DFT results

Task: estimate the r²SCAN result for In(SH)S (Pmn21).
Answer: mean atomic volume 18.4 Å3/atom

Q: What does r²SCAN give for the cesium thulium cobalt sulfide CsTmCoS$_{3}$ (Cmcm)?
A: The average spin moment per Co atom including induced moments is 2.85 Bohr magnetons.